Simulation summary

Q: What does HSE06 on r²SCAN geometries (VASP) give for oxygen on an arsenic site at a coherent twin boundary (CTB) on (111) in gallium arsenide (space group #216) (polar rotation twin boundary, defect charge +1, with respect to the same defect in the bulk on the lower-energy side) (remark: not checked against measurements; uncertain by about 0.005 eV from the potential step across the fault)?
A: The site energy (1.2 Å from the fault's middle towards the cation face, in hexagonal stacking) is -0.056 eV and the site energy (2.1 Å from the fault's middle towards the anion face, in cubic stacking) is 0.011 eV.